Relaxed structures from a DFT study of As on O's site at the perfect basal screw dislocation in ZnO (P63mc)

They can include metastable forms and reference structures, such as a clean host or a free molecule. Learned potentials proposed many of the starting structures, and made any amorphous part.

The defect in the dipole's cell (AsO287Zn288, charge -1), relaxed in r2SCAN:
576
Lattice="16.8602 -15.5683 1.6174 16.7856 15.5684 -1.618 0 0 12.941" pbc="T T T"
Zn 10.486 8.124 -0.675
O 23.588 7.444 -0.639
Zn 23.597 5.472 -0.529
O 12.344 7.493 -0.479
Zn 21.731 8.1 -0.464
O 21.73 10.075 -0.459
Zn 12.332 10.763 -0.5
O 21.729 4.878 -0.36
Zn 12.359 5.517 -0.403
O 17.972 7.483 -0.381
Zn 16.105 8.107 -0.385
O 16.108 10.083 -0.396
Zn 17.978 10.701 -0.379
O 16.107 4.891 -0.304
Zn 17.974 5.509 -0.295
O 17.967 12.676 -0.302
Zn 16.101 13.296 -0.304
O 12.338 2.286 -0.186
Zn 21.702 2.905 -0.197
O 17.957 2.29 -0.13
Zn 16.091 2.919 -0.127
O 16.128 -0.302 0.128
Zn 17.991 0.322 0.113
O 21.805 -0.282 0.175
Zn 12.378 0.327 0.198
O 3.941 2.288 0.21
Zn 30.132 2.916 0.23
Zn 16.12 -2.274 0.299
Zn 23.7 0.316 0.289
O 12.381 -2.909 0.392
Zn 21.744 -2.26 0.372
O 10.537 -0.298 0.418
Zn 7.721 2.873 0.456
Zn 23.607 -4.876 0.623
O 23.607 -2.893 0.555
Zn 10.528 -2.259 0.595
As 26.451 1.513 0.583
O 7.718 4.852 0.578
O 10.524 -5.51 0.704
Zn 26.395 5.441 0.7
O 27.344 -5.458 0.894
O 9.547 7.472 0.938
Zn 6.803 -4.854 0.984
O 6.796 -2.878 1.019
Zn 27.294 -2.114 0.956
Zn 9.552 5.49 0.992
Zn 24.53 8.094 0.971
O 24.553 4.786 1.093
O 20.782 7.482 1.15
Zn 13.292 8.123 1.128
O 13.289 10.104 1.093
O 29.134 -2.805 1.215
Zn 4.935 -2.269 1.229
O 9.492 2.254 1.25
O 13.303 4.888 1.21
Zn 20.776 5.512 1.249
O 15.157 7.493 1.23
Zn 18.914 8.105 1.235
O 18.919 10.079 1.234
Zn 15.166 10.699 1.221
Zn 20.787 10.699 1.157
O 27.362 -0.007 1.328
Zn 6.787 0.36 1.289
O 18.913 4.887 1.323
Zn 15.165 5.516 1.311
O 15.155 12.675 1.308
Zn 18.915 13.294 1.315
O 4.946 -0.297 1.434
O 20.757 2.288 1.426
Zn 13.284 2.92 1.43
Zn 24.362 2.851 1.352
O 32.961 -0.3 1.478
Zn 1.188 0.32 1.493
Zn 29.312 0.397 1.471
O 15.148 2.291 1.487
Zn 18.889 2.915 1.485
O 18.938 -0.302 1.73
Zn 15.181 0.322 1.74
O 15.202 -13.288 1.771
Zn 18.944 -12.654 1.761
O 13.323 -0.306 1.818
Zn 20.801 0.327 1.758
Zn 4.886 2.918 1.828
O 18.945 -10.682 1.925
Zn 15.21 -10.063 1.942
O 15.183 -2.9 1.915
Zn 18.928 -2.276 1.907
O 29.238 2.338 1.914
Zn 20.812 -10.061 2
O 15.193 -8.092 2.014
Zn 18.936 -7.468 2.006
O 18.934 -5.493 1.995
Zn 15.188 -4.871 2.011
O 20.797 -2.903 1.978
Zn 13.316 -2.275 2.007
O 24.56 -0.341 2.048
Zn 9.549 0.342 2.024
O 6.717 2.259 2.048
O 13.337 -10.69 2.052
O 20.803 -8.087 2.09
Zn 13.327 -7.472 2.113
O 13.325 -5.502 2.117
Zn 20.802 -4.881 2.063
O 24.562 -5.481 2.244
O 9.575 -2.89 2.216
Zn 24.521 -2.302 2.197
Zn 6.764 5.475 2.199
O 9.589 -8.153 2.316
Zn 24.555 -7.468 2.278
Zn 9.591 -4.861 2.318
Zn 27.402 2.966 2.332
O 27.347 4.894 2.351
Zn 26.411 -4.829 2.514
O 7.739 -5.502 2.6
O 26.406 -2.832 2.56
Zn 7.747 -2.241 2.642
O 10.509 4.869 2.609
O 23.585 7.457 2.585
Zn 10.487 8.097 2.553
Zn 23.583 5.493 2.699
O 12.354 7.49 2.747
Zn 12.362 10.676 2.737
O 3.995 -2.893 2.843
Zn 30.152 -2.271 2.839
Zn 12.362 5.512 2.826
Zn 16.104 8.102 2.847
Zn 21.723 8.103 2.767
O 16.109 10.077 2.832
O 21.728 10.077 2.774
O 7.794 -0.27 2.866
Zn 10.486 2.907 2.865
O 16.104 4.887 2.926
O 21.716 4.891 2.872
Zn 17.97 5.511 2.938
O 17.974 7.485 2.851
Zn 17.98 10.696 2.853
O 17.98 12.669 2.93
Zn 16.111 13.282 2.928
Zn 26.195 0.307 3.049
O 23.455 2.238 2.959
O 12.338 2.285 3.045
O 2.139 -0.302 3.102
O 30.195 -0.304 3.054
Zn 4.002 0.336 3.057
Zn 32.062 0.315 3.122
O 17.951 2.289 3.102
Zn 16.084 2.915 3.104
Zn 21.621 2.931 3.076
Zn 17.984 0.319 3.339
O 18.008 -13.283 3.378
Zn 16.147 -12.659 3.385
O 16.12 -0.303 3.359
O 21.676 -0.331 3.413
Zn 12.376 0.325 3.429
O 3.944 2.286 3.443
Zn 18.008 -10.062 3.542
O 17.985 -2.899 3.52
Zn 16.116 -2.275 3.531
Zn 30.19 2.928 3.534
O 16.138 -10.688 3.562
O 21.754 -10.678 3.617
O 17.997 -8.089 3.623
Zn 16.13 -7.465 3.631
O 16.126 -5.493 3.629
Zn 17.994 -4.873 3.61
O 12.381 -2.91 3.626
Zn 21.711 -2.305 3.611
Zn 23.489 0.318 3.558
Zn 12.433 -10.06 3.686
O 12.391 -8.094 3.735
Zn 21.748 -7.482 3.707
O 21.739 -5.503 3.685
Zn 12.385 -4.881 3.734
O 10.535 -0.299 3.652
Zn 7.723 2.867 3.689
O 23.578 -2.911 3.818
Zn 10.528 -2.26 3.83
O 7.718 4.847 3.812
O 23.61 -8.11 3.889
Zn 10.524 -7.486 3.934
O 10.524 -5.511 3.935
Zn 23.601 -4.891 3.867
O 26.309 2.235 3.851
Zn 26.367 5.504 3.969
O 27.352 -5.487 4.12
Zn 6.802 -4.852 4.215
Zn 27.375 -2.314 4.215
Zn 9.554 5.477 4.229
O 9.55 7.459 4.175
Zn 24.513 8.106 4.209
O 6.797 -2.876 4.253
O 24.532 4.856 4.317
O 13.311 10.059 4.344
O 27.41 -0.354 4.403
O 13.301 4.885 4.445
O 20.78 7.489 4.385
Zn 13.301 8.084 4.37
Zn 20.786 10.7 4.392
O 29.229 -2.918 4.453
Zn 4.935 -2.27 4.463
Zn 6.79 0.358 4.525
O 9.496 2.253 4.484
Zn 24.518 2.888 4.494
Zn 15.168 5.504 4.546
Zn 20.769 5.521 4.49
O 15.171 7.478 4.466
Zn 18.91 8.105 4.471
O 18.917 10.079 4.47
Zn 15.177 10.684 4.459
O 15.183 12.656 4.547
O 18.906 4.891 4.558
Zn 18.917 13.29 4.551
O 4.948 -0.296 4.668
O 33.003 -0.316 4.723
Zn 1.219 0.319 4.731
Zn 29.231 0.312 4.673
O 15.145 2.292 4.722
O 20.713 2.278 4.688
Zn 13.28 2.916 4.665
Zn 18.856 2.921 4.732
O 15.239 -13.289 5.021
Zn 18.948 -12.653 4.992
O 18.894 -0.312 4.974
Zn 15.175 0.322 4.972
Zn 20.743 0.323 5.018
O 15.181 -2.901 5.149
Zn 18.906 -2.285 5.146
O 13.317 -0.304 5.051
O 24.623 -0.291 5.148
O 29.168 2.267 5.104
Zn 4.89 2.914 5.061
O 18.945 -10.681 5.16
Zn 15.224 -10.054 5.186
Zn 20.813 -10.063 5.234
Zn 18.935 -7.471 5.24
O 18.926 -5.497 5.23
Zn 15.188 -4.873 5.246
O 20.771 -2.913 5.228
Zn 13.314 -2.273 5.24
O 13.354 -10.678 5.316
O 15.196 -8.085 5.252
O 20.802 -8.089 5.326
Zn 20.795 -4.89 5.304
Zn 9.552 0.342 5.26
O 6.722 2.259 5.284
Zn 13.327 -7.47 5.358
O 13.324 -5.499 5.356
Zn 24.553 -2.281 5.408
Zn 27.332 2.89 5.439
Zn 6.764 5.463 5.437
Zn 24.548 -7.502 5.511
O 24.546 -5.522 5.477
O 9.576 -2.89 5.451
O 9.583 -8.099 5.561
Zn 9.59 -4.863 5.55
O 27.33 4.847 5.572
O 7.734 -5.49 5.836
Zn 26.4 -4.912 5.753
O 26.379 -2.935 5.799
O 23.578 7.467 5.825
Zn 10.493 8.073 5.795
Zn 7.747 -2.243 5.878
O 10.508 4.866 5.851
Zn 23.575 5.496 5.93
Zn 26.371 0.312 5.96
O 12.361 7.473 5.992
Zn 21.718 8.109 6.007
O 21.724 10.083 6.013
Zn 12.373 10.655 5.97
O 3.999 -2.894 6.078
Zn 30.18 -2.293 6.07
O 7.795 -0.271 6.104
O 23.514 2.251 6.095
Zn 10.486 2.903 6.104
O 21.712 4.888 6.105
Zn 12.365 5.497 6.069
O 17.977 7.484 6.09
Zn 16.105 8.095 6.087
O 16.113 10.07 6.076
Zn 17.982 10.695 6.091
O 30.221 -0.325 6.247
O 16.102 4.886 6.166
Zn 17.967 5.512 6.178
O 17.986 12.668 6.169
Zn 16.118 13.282 6.166
O 2.153 -0.307 6.346
Zn 4.013 0.335 6.297
Zn 32.071 0.312 6.339
O 12.341 2.288 6.286
O 17.933 2.288 6.348
Zn 16.069 2.916 6.347
Zn 21.674 2.921 6.282
O 18.029 -13.285 6.618
Zn 16.177 -12.653 6.633
O 16.096 -0.306 6.598
O 21.726 -0.318 6.618
Zn 17.953 0.321 6.583
Zn 12.38 0.326 6.669
Zn 23.561 0.335 6.699
O 3.957 2.285 6.682
Zn 30.146 2.9 6.704
O 16.151 -10.685 6.803
Zn 18.018 -10.058 6.781
Zn 17.989 -4.877 6.848
O 17.972 -2.905 6.763
Zn 16.106 -2.276 6.77
Zn 21.717 -2.296 6.836
O 21.753 -10.682 6.851
Zn 12.399 -10.065 6.928
O 17.999 -8.086 6.862
Zn 16.131 -7.465 6.872
Zn 21.751 -7.485 6.942
O 16.121 -5.494 6.868
O 21.742 -5.507 6.92
O 12.384 -2.902 6.863
O 10.537 -0.296 6.889
Zn 7.722 2.869 6.931
O 12.382 -8.097 6.975
Zn 12.388 -4.872 6.972
O 23.584 -2.9 7.017
O 26.301 2.149 7.016
O 23.608 -8.125 7.13
Zn 23.602 -4.882 7.087
Zn 10.528 -2.259 7.065
O 7.719 4.85 7.056
Zn 10.524 -7.463 7.179
O 10.525 -5.493 7.175
Zn 26.368 5.49 7.18
O 27.363 -5.513 7.367
Zn 27.383 -2.363 7.399
O 27.473 -0.398 7.422
O 9.552 7.465 7.422
Zn 24.515 8.108 7.442
Zn 6.798 -4.847 7.454
O 6.795 -2.872 7.49
O 24.533 4.84 7.543
Zn 9.555 5.481 7.471
O 20.778 7.487 7.623
Zn 13.302 8.085 7.613
O 13.309 10.061 7.594
Zn 20.782 10.703 7.632
O 29.241 -2.94 7.681
Zn 4.932 -2.27 7.702
O 9.495 2.254 7.724
Zn 24.519 2.869 7.673
O 13.303 4.887 7.691
Zn 20.767 5.517 7.722
O 15.171 7.479 7.708
Zn 18.909 8.106 7.711
O 18.914 10.08 7.712
Zn 15.177 10.683 7.696
Zn 6.79 0.358 7.764
O 18.905 4.889 7.795
Zn 15.171 5.504 7.79
O 15.182 12.657 7.783
Zn 18.911 13.293 7.794
O 4.948 -0.297 7.912
Zn 29.267 0.282 7.864
O 20.731 2.28 7.892
Zn 13.281 2.918 7.909
O 33.003 -0.315 7.953
Zn 1.219 0.318 7.965
O 15.146 2.293 7.97
Zn 18.87 2.919 7.959
O 15.218 -13.289 8.238
Zn 18.966 -12.65 8.23
O 18.891 -0.315 8.195
Zn 15.179 0.323 8.224
Zn 20.739 0.323 8.206
O 13.321 -0.302 8.294
O 24.589 -0.305 8.325
O 29.171 2.239 8.306
Zn 4.891 2.919 8.305
O 18.953 -10.679 8.398
Zn 15.209 -10.063 8.417
O 15.181 -2.898 8.394
O 20.775 -2.917 8.448
Zn 18.911 -2.286 8.377
O 13.345 -10.705 8.537
Zn 20.82 -10.061 8.472
O 15.191 -8.092 8.489
Zn 18.938 -7.469 8.478
O 18.926 -5.496 8.468
Zn 15.189 -4.871 8.486
Zn 20.797 -4.892 8.536
Zn 13.315 -2.27 8.481
Zn 9.552 0.342 8.497
O 6.721 2.258 8.523
O 20.805 -8.087 8.563
Zn 13.326 -7.469 8.591
O 13.324 -5.499 8.593
Zn 24.541 -2.296 8.624
Zn 27.339 2.88 8.575
Zn 24.551 -7.502 8.743
O 24.548 -5.522 8.698
O 9.576 -2.883 8.688
Zn 6.767 5.481 8.678
O 9.582 -8.111 8.793
Zn 9.588 -4.855 8.79
O 27.33 4.825 8.786
Zn 26.39 0.279 8.862
Zn 26.4 -4.906 8.98
O 26.378 -2.923 9.009
Zn 10.487 8.11 9.039
O 7.735 -5.488 9.072
Zn 7.745 -2.241 9.116
O 10.51 4.87 9.089
Zn 23.574 5.495 9.148
O 23.579 7.465 9.058
O 12.351 7.494 9.235
Zn 21.719 8.107 9.241
O 21.725 10.081 9.248
Zn 12.367 10.68 9.206
O 3.993 -2.891 9.318
Zn 30.179 -2.3 9.297
O 7.796 -0.27 9.341
O 23.509 2.259 9.297
Zn 10.484 2.908 9.343
O 21.712 4.888 9.338
Zn 12.361 5.515 9.308
O 17.975 7.483 9.33
Zn 16.105 8.102 9.327
O 16.106 10.078 9.322
Zn 17.976 10.699 9.33
O 16.109 4.887 9.408
Zn 17.976 5.51 9.42
O 17.968 12.673 9.41
Zn 16.099 13.286 9.41
O 30.217 -0.331 9.472
Zn 4.001 0.337 9.536
O 12.338 2.288 9.525
Zn 21.661 2.922 9.501
O 2.138 -0.303 9.591
Zn 32.068 0.311 9.566
O 17.958 2.286 9.586
Zn 16.091 2.914 9.586
O 18.033 -13.285 9.843
Zn 16.181 -12.652 9.839
O 16.126 -0.301 9.84
O 21.657 -0.335 9.822
Zn 17.993 0.317 9.832
Zn 23.471 0.332 9.833
Zn 12.378 0.328 9.908
O 3.946 2.288 9.919
Zn 30.197 2.917 9.863
O 16.151 -10.685 10.03
Zn 18.018 -10.057 10.015
O 17.988 -2.896 10.006
Zn 16.118 -2.273 10.008
O 21.758 -10.676 10.091
Zn 12.396 -10.069 10.144
O 18 -8.085 10.098
Zn 16.132 -7.466 10.104
O 16.128 -5.493 10.103
Zn 17.995 -4.871 10.087
O 12.382 -2.905 10.1
Zn 21.717 -2.304 10.06
O 10.537 -0.296 10.126
O 12.38 -8.102 10.205
Zn 21.748 -7.484 10.182
O 21.736 -5.505 10.159
Zn 12.386 -4.874 10.208
O 23.579 -2.932 10.226
O 26.283 2.189 10.182
Zn 7.721 2.874 10.166
Zn 23.602 -4.905 10.314
Zn 10.528 -2.258 10.304
O 7.72 4.853 10.29
O 23.614 -8.103 10.375
Zn 10.521 -7.469 10.412
O 10.524 -5.499 10.41
Zn 26.374 5.474 10.398
O 27.447 -0.372 10.463
O 27.348 -5.469 10.617
Zn 27.371 -2.335 10.605
Zn 6.8 -4.852 10.692
O 6.795 -2.876 10.727
Zn 9.553 5.493 10.705
O 9.549 7.475 10.655
Zn 24.517 8.09 10.681
O 24.529 4.862 10.773
O 13.288 10.101 10.843
O 29.224 -2.909 10.915
Zn 4.933 -2.269 10.937
Zn 24.479 2.911 10.878
O 13.303 4.89 10.923
O 15.157 7.491 10.941
O 20.784 7.484 10.86
Zn 13.293 8.12 10.854
Zn 18.915 8.106 10.946
O 18.917 10.08 10.945
Zn 15.163 10.702 10.935
Zn 20.786 10.7 10.868
Zn 6.787 0.36 10.997
O 9.492 2.255 10.959
O 18.921 4.882 11.033
Zn 15.166 5.514 11.021
Zn 20.784 5.513 10.965
O 15.139 12.681 11.025
Zn 18.913 13.295 11.026
O 4.946 -0.297 11.145
Zn 29.231 0.3 11.062
O 20.768 2.272 11.136
Zn 13.284 2.922 11.141
O 32.965 -0.309 11.206
Zn 1.19 0.318 11.208
O 15.148 2.293 11.2
Zn 18.902 2.909 11.197
O 18.948 -0.301 11.449
O 15.252 -13.292 11.451
Zn 18.948 -12.655 11.472
O 24.359 -0.369 11.465
O 13.325 -0.304 11.527
Zn 15.183 0.325 11.453
Zn 20.822 0.31 11.491
Zn 26.071 0.484 11.458
O 29.305 2.25 11.48
Zn 4.888 2.92 11.538
O 18.948 -10.683 11.634
Zn 15.217 -10.06 11.647
O 15.183 -2.9 11.626
Zn 18.929 -2.275 11.617
Zn 20.814 -10.061 11.709
O 15.193 -8.09 11.722
Zn 18.939 -7.464 11.715
O 18.937 -5.488 11.704
Zn 15.188 -4.872 11.719
O 20.801 -2.892 11.703
Zn 13.317 -2.272 11.715
Zn 9.55 0.344 11.732
Zn 27.495 2.868 11.717
O 13.348 -10.694 11.752
O 20.803 -8.088 11.801
Zn 13.325 -7.474 11.821
O 13.325 -5.504 11.826
Zn 20.805 -4.872 11.778
Zn 24.512 -2.314 11.841
O 6.717 2.259 11.756
O 24.569 -5.473 11.944
O 9.575 -2.89 11.924
Zn 6.766 5.488 11.908
O 9.586 -8.127 12.025
Zn 24.559 -7.463 11.985
Zn 9.586 -4.862 12.026
O 27.334 4.794 12.002
Zn 26.411 -4.808 12.231
O 7.735 -5.503 12.308
O 26.398 -2.789 12.274
Zn 7.746 -2.241 12.35
O 10.509 4.87 12.319
Zn 30.138 -2.264 12.543
O 3.992 -2.893 12.552
O 7.795 -0.27 12.574
O 23.577 2.285 12.569
Zn 10.485 2.909 12.574
O 30.109 -0.285 12.738
O 2.135 -0.302 12.819
Zn 3.998 0.337 12.767
Zn 32.006 0.315 12.807
O 18.008 -13.285 13.086
Zn 16.147 -12.662 13.093
Zn 18.009 -10.061 13.249
O 17.989 -2.895 13.234
O 16.141 -10.691 13.267
O 21.759 -10.675 13.325
O 17.998 -8.088 13.33
Zn 16.131 -7.465 13.339
O 16.128 -5.493 13.337
Zn 17.995 -4.869 13.319
Zn 12.408 -10.072 13.371
O 12.381 -8.108 13.438
Zn 21.751 -7.479 13.414
O 21.751 -5.499 13.391
Zn 12.384 -4.878 13.44
O 23.616 -8.096 13.601
Zn 10.52 -7.481 13.645
